Calculated properties

## amorphous indium gallium zinc oxide with an atomic ratio of In:Ga:Zn = 1:4:1, Zn atom (bonded to 4 O at 1.97 to 2.04 Å), melt-quench model no. 6, without defects
r2SCAN with semicore states results
remark: such values missed their lab check; a learned potential made the glass
⁶⁷Zn NQCC (C_Q): 31.6 MHz

## amorphous In-Zn oxide (In:Zn = 2:1), Zn atom (bonded to 5 O at 1.98 to 2.21 Å), defect-free, quenched sample 3
LAK on r2SCAN geometries results
remark: such values missed their lab check; a learned potential made the glass
⁶⁷Zn NQCC (C_Q): -12.3 MHz

## amorphous indium gallium zinc oxide with an atomic ratio of In:Ga:Zn = 3:1:1, Zn atom (neighbours O at 1.94, 1.95 and 1.99 Å; H at 1.70 Å; nearest metal In at 3.04 Å; 1.7 Å from the defect) at an O vacancy holding one H (charge -1; as H on metal; the missing O was bonded to 2 In and 2 Zn; nearest metals Zn at 1.8 Å, Zn at 1.9 Å, In at 2.1 Å, In at 2.6 Å and Zn at 3.7 Å)
HSE06 on r2SCAN geometries results
remark: such values missed their lab check; a learned potential made the glass; it may ionize in a larger cell; metals trap two of the electrons, and in HSE06 such forms are almost never as stable as charge +1
⁶⁷Zn NQCC (C_Q): 6.0 MHz
ηQ: 0.66

## amorphous In-Ga-Zn oxide (In:Ga:Zn = 1:1:2), Zn atom (bonded to 4 O; 3.31 Å from the defect) at an O vacancy with one H 3.1 Å away (charge -1; as H on metal; the missing O was bonded to 1 In, 1 Ga and 2 Zn; the metals nearest to the vacant site are In at 1.7 Å, In at 2.1 Å, Zn at 2.2 Å, Ga at 2.7 Å and Zn at 3.2 Å)
HSE06 on r2SCAN geometries results
remark: such values missed their lab check; a learned potential made the glass; metals trap two of the electrons, and in HSE06 such forms are almost never as stable as charge +1; includes a lasting rearrangement of the glass
⁶⁷Zn NQCC (C_Q): 18.2 MHz

## amorphous In-Ga-Zn oxide (In:Ga:Zn = 1:3:6), Zn atom (bonded to 4 O and 1 H; to 4 O without the defect; 1.84 Å from the defect) at an O vacancy with one H 3.7 Å away (charge -1; as H on metal; the missing O was bonded to 1 Ga and 3 Zn; the metals nearest to the vacant site are Ga at 1.3 Å, Ga at 1.7 Å, Zn at 2.3 Å, Zn at 3.3 Å and Zn at 3.4 Å)
HSE06 on r2SCAN geometries results
remark: such values missed their lab check; a learned potential made the glass; metals trap two of the electrons, and in HSE06 such forms are almost never as stable as charge +1
⁶⁷Zn NQCC (C_Q): 24.0 MHz

## amorphous oxide of Ga and Zn in the atomic ratio 1:5, Zn atom (bonded to 5 O at 1.93 to 2.14 Å), melt-quench model no. 3, without defects
LAK on r2SCAN geometries results
remark: such values missed their lab check; a learned potential made the glass
⁶⁷Zn NQCC (C_Q): 6.6 MHz

## amorphous indium gallium zinc oxide with an atomic ratio of In:Ga:Zn = 5:1:6, Zn atom (bonded to 4 O; 3.32 Å from the defect) at an O vacancy (charge 0; the missing O was bonded to 2 In and 2 Zn; nearest metals In at 1.6 Å, In at 1.9 Å, Zn at 2.3 Å, Zn at 2.7 Å and Zn at 2.9 Å)
HSE06 on r2SCAN geometries results
remark: such values missed their lab check; a learned potential made the glass
⁶⁷Zn NQCC (C_Q): -19.6 MHz

## amorphous oxide of In and Zn in the atomic ratio 1:5, Zn atom (bonded to 4 O; 3.65 Å from the defect) at an O vacancy (charge 0; the missing O was bonded to 1 In and 3 Zn; nearest metals Zn at 1.5 Å, Zn at 2.0 Å, Zn at 2.4 Å, In at 2.5 Å and Zn at 3.1 Å)
LAK on r2SCAN geometries results
remark: such values missed their lab check; a learned potential made the glass
⁶⁷Zn NQCC (C_Q): -8.7 MHz

## amorphous indium gallium zinc oxide with an atomic ratio of In:Ga:Zn = 1:3:2, Zn atom (bonded to 4 O; 3.84 Å from the defect) at an O vacancy holding one H (charge +1; as H on metal; the missing O was bonded to 2 Ga and 2 Zn; nearest metals Zn at 1.7 Å, Ga at 1.9 Å, Ga at 2.3 Å, Zn at 2.4 Å and Ga at 3.4 Å)
HSE06 on r2SCAN geometries results
remark: such values missed their lab check; a learned potential made the glass
⁶⁷Zn NQCC (C_Q): 24.6 MHz

## amorphous oxide of Ga and Zn in the atomic ratio 1:2, Zn atom (bonded to 3 O at 1.89 to 1.96 Å), melt-quench model no. 6, without defects
r2SCAN with semicore states results
remark: such values missed their lab check; a learned potential made the glass
⁶⁷Zn NQCC (C_Q): 50.3 MHz

## amorphous oxide of Ga and Zn in the atomic ratio 2:1, Zn atom (bonded to 4 O; 2.88 Å from the defect) at interstitial H (charge -1; as a hydroxyl; nearest metals Zn at 2.3 Å, Ga at 2.4 Å, Zn at 2.9 Å, Ga at 2.9 Å and Ga at 3.1 Å)
HSE06 on r2SCAN geometries results
remark: such values missed their lab check; a learned potential made the glass; metals trap two of the electrons; includes a lasting rearrangement of the glass
⁶⁷Zn NQCC (C_Q): -27.1 MHz

## amorphous indium gallium zinc oxide with an atomic ratio of In:Ga:Zn = 1:2:1, Zn atom (neighbours O at 1.94, 2.00 and 2.13 Å; H at 1.54 Å; nearest metal Zn at 2.83 Å; 1.54 Å from the defect) at an O vacancy with one H 3.9 Å away (charge -1; as H on metal; the missing O was bonded to 2 Ga and 1 Zn; the metals nearest to the vacant site are Ga at 1.3 Å, Ga at 2.1 Å, In at 2.1 Å, Ga at 3.3 Å and Ga at 3.4 Å)
r2SCAN results
remark: such values missed their lab check; a learned potential made the glass; metals trap two of the electrons, and in HSE06 such forms are almost never as stable as charge +1; the sign means little, as η is near 1
⁶⁷Zn NQCC (C_Q): -27.3 MHz
ηQ: 0.99

## amorphous In-Ga-Zn oxide (In:Ga:Zn = 2:1:1), Zn atom (bonded to 3 O and 1 H; to 4 O without the defect; 1.88 Å from the defect) at an O vacancy holding one H (charge -1; as H on metal; the missing O was bonded to 1 In, 2 Ga and 1 Zn; nearest metals Ga at 1.6 Å, Ga at 1.6 Å, Zn at 2.1 Å, In at 2.1 Å and In at 3.7 Å)
LAK on r2SCAN geometries results
remark: such values missed their lab check; a learned potential made the glass; it may ionize in a larger cell; metals trap two of the electrons, and in HSE06 such forms are almost never as stable as charge +1
⁶⁷Zn NQCC (C_Q): 33.9 MHz

## amorphous indium gallium zinc oxide with an atomic ratio of In:Ga:Zn = 1:1:4, Zn atom (bonded to 4 O; 3.96 Å from the defect) at an O vacancy (charge +2; the missing O was bonded to 1 In and 3 Zn; nearest metals Zn at 1.8 Å, Zn at 2.0 Å, Zn at 2.2 Å, In at 2.4 Å and Ga at 3.5 Å)
HSE06 on r2SCAN geometries results
remark: such values missed their lab check; a learned potential made the glass
⁶⁷Zn NQCC (C_Q): -18.6 MHz

## amorphous indium gallium zinc oxide with an atomic ratio of In:Ga:Zn = 10:1:1, Zn atom (bonded to 4 O; 3.25 Å from the defect) at interstitial H (charge +1; as a hydroxyl; nearest metals Ga at 2.4 Å, In at 2.6 Å, In at 2.8 Å, In at 2.9 Å and Zn at 3.2 Å)
LAK on r2SCAN geometries results
remark: such values missed their lab check; a learned potential made the glass; includes a lasting rearrangement of the glass
⁶⁷Zn NQCC (C_Q): 17.7 MHz

## amorphous indium gallium zinc oxide with an atomic ratio of In:Ga:Zn = 5:1:3, Zn atom (bonded to 4 O at 1.90 to 2.26 Å), melt-quench model no. 5, without defects
r2SCAN with semicore states results
remark: such values missed their lab check; a learned potential made the glass
⁶⁷Zn NQCC (C_Q): 38.6 MHz

## amorphous oxide of In and Zn in the atomic ratio 1:2, Zn atom (bonded to 4 O; 2.99 Å from the defect) at interstitial H (charge +1; as a hydroxyl; nearest metals Zn at 2.4 Å, Zn at 2.5 Å, Zn at 2.5 Å, In at 2.6 Å and Zn at 2.6 Å)
r2SCAN results
remark: such values missed their lab check; a learned potential made the glass; the sign means little, as η is near 1
⁶⁷Zn NQCC (C_Q): -14.3 MHz
ηQ: 0.93

## amorphous Ga-Zn oxide (Ga:Zn = 1:1), Zn atom (bonded to 5 O; to 4 O without the defect; 3.98 Å from the defect) at interstitial H (charge -1; as H on metal; nearest metals Zn at 1.7 Å, Zn at 1.8 Å, Ga at 3.0 Å, Ga at 3.1 Å and Ga at 3.1 Å)
LAK on r2SCAN geometries results
remark: such values missed their lab check; a learned potential made the glass; usually not the lowest form at this charge
⁶⁷Zn NQCC (C_Q): -30.4 MHz

## amorphous oxide of In and Zn in the atomic ratio 5:1, Zn atom (bonded to 5 O at 1.99 to 2.15 Å), melt-quench model no. 3, without defects
LAK on r2SCAN geometries results
remark: such values missed their lab check; a learned potential made the glass
⁶⁷Zn NQCC (C_Q): -11.6 MHz

## amorphous oxide of In and Zn in the atomic ratio 1:3, Zn atom (neighbours O at 1.85, 1.90 and 1.94 Å; nearest metal Zn at 2.73 Å; 2.59 Å from the defect) at an O vacancy (charge +2; the missing O was bonded to 1 In and 3 Zn; nearest metals Zn at 2.3 Å, In at 2.3 Å, Zn at 2.6 Å, Zn at 2.7 Å and Zn at 2.7 Å)
r2SCAN results
remark: such values missed their lab check; a learned potential made the glass
⁶⁷Zn NQCC (C_Q): 51.0 MHz
ηQ: 0.51

## amorphous oxide of In and Zn in the atomic ratio 1:1, Zn atom (bonded to 4 O; 3.94 Å from the defect) at interstitial H (charge +1; as a hydroxyl; nearest metals In at 2.6 Å, In at 2.6 Å, In at 2.8 Å, Zn at 2.9 Å and Zn at 3.1 Å)
HSE06 on r2SCAN geometries results
remark: such values missed their lab check; a learned potential made the glass
⁶⁷Zn NQCC (C_Q): 32.3 MHz

## amorphous oxide of Ga and Zn in the atomic ratio 5:1, Zn atom (bonded to 4 O; 3.66 Å from the defect) at an O vacancy holding two H (charge 0; as two H on metals; the missing O was bonded to 2 Ga and 1 Zn; nearest metals Ga at 1.7 Å, Ga at 1.9 Å, Zn at 2.0 Å, Ga at 3.0 Å and Ga at 3.2 Å)
HSE06 on r2SCAN geometries results
remark: such values missed their lab check; a learned potential made the glass; the sign means little, as η is near 1
⁶⁷Zn NQCC (C_Q): -14.3 MHz

## amorphous indium gallium zinc oxide with an atomic ratio of In:Ga:Zn = 2:1:3, Zn atom (bonded to 4 O at 1.90 to 2.10 Å), melt-quench model no. 4, without defects
LAK on r2SCAN geometries results
remark: such values missed their lab check; a learned potential made the glass
⁶⁷Zn NQCC (C_Q): -26.5 MHz

## amorphous In-Ga-Zn oxide (In:Ga:Zn = 3:1:2), Zn atom (bonded to 3 O; 3.61 Å from the defect) at an O vacancy with one H 3.6 Å away (charge -1; as H on metal; the missing O was bonded to 3 In and 1 Ga; the metals nearest to the vacant site are Zn at 1.5 Å, Ga at 1.6 Å, In at 2.5 Å, Zn at 2.8 Å and Zn at 3.5 Å)
HSE06 on r2SCAN geometries results
remark: such values missed their lab check; a learned potential made the glass; it may ionize in a larger cell; metals trap two of the electrons, and in HSE06 such forms are almost never as stable as charge +1
⁶⁷Zn NQCC (C_Q): 49.9 MHz